Simulation summary

Task: estimate the r2SCAN+rVV10 result for amorphous Si51Ca39B10 oxynitride with 18% N (remark: a learned potential made the glass).
Answer: longitudinal sound velocity 6.06 km s⁻¹ and shear wave velocity 3.29 km s⁻¹

Task: estimate the r2SCAN+rVV10 result for a-SiBON (23.7 at.% Si, 17.1 at.% B, 31.4 at.% O and 27.8 at.% N) (remark: a learned potential made the glass).
Answer: longitudinal sound velocity 7.49 km s⁻¹ and shear wave velocity 4.29 km s⁻¹

Q: What does r2SCAN+rVV10 give for amorphous silicon boron aluminum lithium oxide (Si0.56B0.25Al0.1Li0.09O1.69) (remark: a learned potential made the glass)?
A: The longitudinal sound velocity is 5.24 km s⁻¹ and the shear wave velocity is 3.13 km s⁻¹.